Q: What does LAK on r2SCAN geometries give for a Zn atom (bonded to 4 O; 2.26 Å from the defect) at an O vacancy (charge +2; the missing O was bonded to 2 In and 2 Zn; nearest metals Zn at 1.9 Å, Zn at 2.3 Å, In at 2.3 Å, In at 3.0 Å and Zn at 3.3 Å) in amorphous InGaZnO4 of low density (4.75 g/cm³) (remark: such values missed their lab check; a learned potential made the glass; the structure isn't a minimum in HSE06; includes a lasting rearrangement of the glass)?
A: The ⁶⁷Zn NMR quadrupolar coupling parameter C_Q is 38.2 MHz.